Computed values

gaseous AlH3(thf), thf: tetrahydrofuran / PBE0-D3(BJ) / minimum Al-H distance from the central atom to a ligand 1.598 Å / longest center-to-ligand Al-H distance 1.608 Å
polar orthorhombic (Pca21) ZrO2 with Y on 3.12% of the cation sites and Cl on 1.56% of the anion sites, stress-free, one quasi-random Zr31YO63Cl cell, single domain, axis 1 the long one and 3 along the polarization as counted from fluorite / PBEsol (remark: not checked against measurements) / e33 -1.59 C/m² / e31 -1.61 C/m² / e32 -1.80 C/m² / e15 -0.28 C/m² / e24 0.73 C/m²
amorphous Ga-Zn mixed oxide with a molar Ga-to-Zn ratio of 5:1, Ga atom (with a share of the trapped electrons; neighbours O at 1.86, 1.88 and 1.90 Å; nearest metal Ga at 2.43 Å; 1.55 Å from the defect) at an O vacancy holding one H (charge -1; as H on metal; the missing O was bonded to 3 Ga; nearest metals Ga at 1.5 Å, Ga at 1.5 Å, Ga at 1.8 Å, Ga at 3.3 Å and Ga at 3.5 Å) / r2SCAN (remark: a learned potential made the glass; metals trap two of the electrons) / excess s-electron population in the atomic sphere over that of the same atom in the absence of the defect 0.06
Mo((CH3)3CN)2(N(CH3)2)2* → Mo((CH3)3CN)2(CH3NCH2)(N(CH3)2)* + H* on Mo(321) at an B precoverage of 16.2 nm⁻², cell cross-section 1.67 nm^2 / harmonic transition-state theory on rev-vdW-DF2 (remark: this method missed its lab check on clean surfaces' barriers; an adsorbed state may be short-lived; the barrier may be far too high, as the path may not begin at the reactant's lowest pose; only an estimate, as no saddle converged; may be too fast, as any rise to the separated fragments isn't counted) / log10 kf(200 °C) in s⁻¹ -1.4 / log10 kf(300 °C) in s⁻¹ 1.2 / log10 kf(400 °C) in s⁻¹ 3.0
reaction Rh(EtCp)(chd)* → Rh(cyclo[C(CHCH3)CHCHCHCH])(chd)* + H* on Rh(211) precovered with 7.9 NH per nm², 1.78 nm² cell, chd: 1,3-cyclohexadiene / RPBE//rev-vdW-DF2 (remark: the reactant is unbound in this method, so this means little) / barrier height from the adsorbed reactant to the transition state 0.99 eV
tetragonal (P42/nmc) HfO2 co-doped with 3.12 at.% Ca and 6.25 at.% Ta (cation basis), unstressed, disorder represented by a single Hf29Ta2CaO64 quasirandom cell / r2SCAN+rVV10 (remark: the tetragonal cell is distorted, and is tetragonal only on average) / volume per cation 33.10 Å3
2H-WSe2:Hf (P63/mmc, [Hf] = 6.7×10²⁰ cm⁻³, 4.17% of W sites), bulk layered host at its undoped r2SCAN+rVV10 lattice constants, regularly spaced neutral dopants, without spin-orbit effects / LAK on r2SCAN+rVV10 geometries (remark: not checked against measurements) / doping-induced valence band edge shift (aligned at the host cores) 0.142 eV / unfolded spectral weight of the valence band maximum 86 % / VBM weight on Hf 3.8 % / CBM energy of the doped crystal relative to the pristine CBM, after alignment at the host cores 0.050 eV / spectral weight PKm(k) of the conduction band edge state 95 % / Hf contribution to the conduction band minimum 0.4 %
In-Ga-Zn oxide (amorphous, 1:3:2 metal atomic ratio), Ga atom (bonded to 5 O at 1.86 to 2.10 Å), undefected host, quenched structure no. 6 / LAK on r2SCAN geometries (remark: such values missed their lab check; a learned potential made the glass) / ⁷¹Ga quadrupolar coupling constant C_Q -16.7 MHz
gaseous Ir(SiH3)(CO)2, name: dicarbonyl(silyl)iridium / G0W0@ωB97X-D3(BJ)//ωB97X-D3(BJ) (remark: not checked against measurements) / ionization energy of occupied level 1, counted from the highest, degenerate levels grouped 8.4 eV / ionization energy of occupied level 2, counted from the highest, degenerate levels grouped 8.8 eV / ionization energy of occupied level 3, counted from the highest, degenerate levels grouped 9.3 eV / ionization energy of occupied level 4, counted from the highest, degenerate levels grouped 10.1 eV / ionization energy of occupied level 5, counted from the highest, degenerate levels grouped 11.0 eV / ionization energy of occupied level 6, counted from the highest, degenerate levels grouped 12.3 eV
the first intermediate in the aqueous oxidation of the Ge-Si bond of Ge(OH)F2-SiH3 (a cluster model of SiGe) by HO2⁻, 3 further explicit waters, etchant at 1 mol/L, multistep oxidation; at this point: adduct / B3LYP-D4/C-PCM / Ge(central)–Si(leaving) bond length 2.399 Å
reaction Ti(CH3)(NH3)Cp2* → Ti(NH3)Cp2* + CH3* on N/Ti-terminated TiN(100) / rev-vdW-DF2 (remark: this method puts whole depositions too far uphill) / ΔEr (each adsorbed species calculated separately) -0.06 eV
α-quartz SiO2(0001) with 9.7 geminal silanols per nm², after adding 5.6 HCl per nm², one impact of a neutral 25 eV Ar atom, incident along the normal, aimed at a point 0.1 Å from the highest Si atom, on a line that passes 1.22 Å from Cl 0.6 Å above the top and 0.10 Å from Si 1.1 Å below the top, slab at 0 K, depths below the host's highest atom, negative above it / r2SCAN molecular dynamics (remark: the total energy wasn't well conserved; one trajectory, not a mean) / kinetic energy of the target slab 1.2 fs into the simulation 0.00 eV / kinetic energy of the target slab 7.1 fs into the simulation 0.00 eV / kinetic energy of the target slab 13 fs into the simulation 0.01 eV / kinetic energy of the target slab 19 fs into the simulation 0.38 eV / kinetic energy of the target slab 24.1 fs into the simulation 2.67 eV / kinetic energy of the target slab 26.9 fs into the simulation 5.03 eV
amorphous In-Zn mixed oxide with a molar In-to-Zn ratio of 1:2, In atom (bonded to 5 O; 3.18 Å from the defect) at an O vacancy holding two H (charge 0; as two H on metals; the missing O was bonded to 2 In and 2 Zn; nearest metals Zn at 1.9 Å, In at 2.4 Å, Zn at 2.6 Å, In at 2.8 Å and Zn at 3.0 Å) / LAK on r2SCAN geometries (remark: such values missed their lab check, which had only other elements; a learned potential made the glass) / C_Q (e²qQ/h) of ¹¹⁵In 272 MHz
gallium nitride, Li incorporated on the Ga sublattice paired with Mn incorporated on the Ga sublattice, charge -2, Cs symmetry, atom: the defect's Li, with 4 N as neighbours / r2SCAN / largest eigenvalue of the on-site force-constant matrix (all other atoms held fixed) 5.99 eV/Å² / self-force constant along the middle principal axis with the rest of the lattice frozen 5.65 eV/Å² / on-site force constant along the softest direction (all other atoms fixed) 4.47 eV/Å²
unmodified copper (110), ordered monolayer of the carboxylic acid C13H26O2 (R-COOH → RCOO* + ½ H2, R = dodecyl), 5.58 × 10¹⁴ molecules/cm², 1 per cell / optB88-vdW on rev-vdW-DF2 geometries (remark: this kind of calculation missed its lab check; such changes were mostly too negative; noisy by about 0.05 eV; a thicker slab binds a little more weakly) / ΔΦ -0.08 eV
Pd_4 cluster on the bare buckled-dimer Si(100) surface in its p(2×2) cell, adsorption only, no surface reaction / rev-vdW-DF2 (remark: the same calculation in r2SCAN+rVV10 missed its lab check; an atom lies within the surface; rests on an intact structure that is metastable against reacting with the surface; the flat form isn't level) / energy of the heaped or upright form relative to the flat-lying form 0.65 eV
2-atom Pt cluster on hydroxylated monoclinic HfO2(-111), with 2.3 terminal OH and 2.3 bridging OH per nm², putative global minimum, unreacted with the surface / r2SCAN+rVV10 (remark: this method missed its lab check; rests on an intact structure that is metastable against reacting with the surface) / Eb = [n E_adatom/slab − E_cluster/slab − (n − 1) E_slab]/n -0.33 eV / adatom detachment energy (one atom, final state an isolated adatom) -0.67 eV / energy per atom above the bulk-metal reference 2.56 eV / cluster binding energy per atom with respect to atoms in vacuum (> 0 if bound) 3.55 eV
zinc-blende boron phosphide (F-43m), Pt incorporated on the B sublattice / r2SCAN with HSE06 band edges (remark: a charge may not be stable) / maximum stable charge state, q_max 2 e
polar o-ZrO2 with 6.25% of the cations replaced by Nd and 1.56% of the O sites left vacant as compensation, film orientation (001), -2% biaxial strain, single quasi-random Zr30Nd2O63 supercell, lowest unconstrained path located for switching 32 formula units / r2SCAN+rVV10 (remark: not checked against measurements) / transition-state energy for polarization switching, relative to the initial polar state 27.3 meV per formula unit
rutile SnO2 (P42/mnm), Al on Sn's site next to F on O's site, charge +1, spin 1/2, about Cs symmetry, nucleus: Sn with 6 O at 2.03 to 2.24 Å, 2.24 Å from the atom with the most spin / r2SCAN on HSE06 geometries / N↑ − N↓ in the atom's Voronoi cell -0.007 electrons
gaseous AlH2(NHMe), name: dihydrido(methylamido)aluminium / binary-encounter-Bethe (BEB) theory on G0W0 levels//ωB97X-D3(BJ) (remark: not checked against measurements) / Maxwellian EII rate coefficient at kT_e = 2 eV 2.8e-16 m³/s / Maxwellian EII rate coefficient at kT_e = 3 eV 2.2e-15 m³/s / Maxwellian EII rate coefficient at kT_e = 5 eV 1.4e-14 m³/s / Maxwellian EII rate coefficient at kT_e = 10 eV 7.2e-14 m³/s
In2O3 in the amorphous state, O atom (bonded to 4 In; 2.66 Å from the defect) at an O vacancy holding one H (charge -1; as H on metal; the missing O was bonded to 3 In; nearest metals In at 1.7 Å, In at 1.9 Å, In at 2.2 Å, In at 3.3 Å and In at 3.7 Å) / LAK on r2SCAN geometries (remark: such values missed their lab check; a learned potential made the glass; the structure isn't a minimum in HSE06; it may ionize in a larger cell; metals trap two of the electrons, and in HSE06 such forms are almost never as stable as charge +1) / ¹⁷O quadrupole coupling constant (C_Q) 1.71 MHz
ordered Hf0.5Zr0.5O2 (Pc), N incorporated on the O sublattice paired with Y incorporated on the Zr sublattice, polar orthorhombic phase, Hf and Zr in alternate (001) planes, charge +3, spin 1/2, on the O site with 1 Hf and 2 Zr at a mean 2.11 Å, about C1 symmetry, nucleus: Zr with 7 O at 2.07 to 2.36 Å, 3.2 Å from the atom with the most spin / HSE06 (remark: the isotropic part lacks core polarization) / ⁹¹Zr anisotropic hyperfine coupling constant b (A∥ = a + 2b) -2.93 MHz
CuCl2(001), reaction Cu* + 2 Cl* + 2 CH3SH(g) → Cu vacancy + Cu(SCH3)2(g) + 2 HCl(g) at a top Cu atom (originally bonded to 4 Cl), 1.67 nm² cell / rev-vdW-DF2//r2SCAN+rVV10 (remark: r2SCAN+rVV10 missed its lab check on which materials etch; a lower magnetic state may exist; its electronic state is in doubt) / overall reaction energy, normalised to the number of atoms removed 2.70 eV